Calculated properties

Task: estimate the r2SCAN meta-GGA result for the (11-20) surface of 3R-CaGe2 (R-3m) (9.9 Å film).
Answer: specific surface energy 1.0 J m-2

Task: estimate the r2SCAN meta-GGA result for neutral interstitial S (S(i)) in InCoTiS3 (#11) (supercell of 36 atoms).
Answer: largest atomic shift in the host crystal 0.170 angstrom

When bulk Po (Pm-3m) is measured, the band gap is 0 eV (metallic, no gap).
Task: estimate the HSE06 hybrid DFT result for a (311)-oriented Po surface (#221) (5.0 Å thick).
Answer: theoretical band gap 0.0 eV

Q: What does r2SCAN meta-GGA give for Co3PdNi (#63)?
A: The a is 2.546 angstrom, the lattice constant b is 22.66 angstrom, the lattice parameter c is 4.043 angstrom, the theoretical density is 9.735 g/cm^3, the average distance from each atom to its closest neighbor is 2.464 angstrom and the minimum interatomic distance is 2.437 angstrom.

Task: estimate the PET-OMat-S (machine-learned potential) result for TiV5S6 (#162).
Answer: isotropic shear modulus μ (Hill approximation) 111.0 GPa, modulus of elasticity (Hill average) 268.0 GPa, highest Γ-point phonon frequency of the simulation cell 395.4 cm-1, Poisson's ratio (Voigt–Reuss–Hill average) 0.207, speed of sound (longitudinal, polycrystalline) 7.720 km s⁻¹ and isotropic aggregate V_S 4.690 km s⁻¹

Q: What does HSE06 hybrid DFT give for a neutral missing Pd atom (v(Pd)) (site 2 of 3) in Pd3NiGe4 (#6) (vs. pure elements, 32 atoms/cell) (remark: doubtful: it includes the strain energy of another functional's geometry)?
A: The defect formation energy is 1.9 eV.

Task: estimate the r2SCAN meta-GGA result for a (001) film of Ta2W (about 10 Å thick, with Nb for the outermost Ta).
Answer: density of states within about 0.2 eV of the Fermi energy 0.950 states/eV per atom

Task: estimate the HSE06 hybrid DFT result for a Nb-on-Mg substitution (Nb(Mg)) in hexagonal MgB2 (1 of 8 replaced).
Answer: density of states within about 0.4 eV of the Fermi energy 0.210 states/eV per atom

Q: What does DFT (PBEsol) give for Pt substituting for Au in CoAuSn6 (R-3) (1 in 4) (remark: doubtful)?
A: The ΔE_sub is -0.4 eV.

Task: estimate the DFT (PBEsol) result for a neutral Ta antisite on the Cu site (Ta(Cu)) in Ta5Cu4Ge4 (#2) (supercell of 26 atoms) (remark: doubtful: it relaxed to a cell whose proportions differ from the given one's by over 8%).
Answer: density of states within about 0.4 eV of the Fermi energy 0.373 states/eV per atom

Task: estimate the HSE06 hybrid DFT result for a (010)-oriented CdSiN2 surface (#33) (10.0 Å thick).
Answer: theoretical direct gap E_g,dir 2.942 eV

Task: estimate the DFT (PBEsol) result for a neutral missing As atom (v(As)) (site 1 of 3) in La2AgCu3As4 (#115) (supercell of 30 atoms).
Answer: density of states within about 0.4 eV of the Fermi energy 0.238 states/eV per atom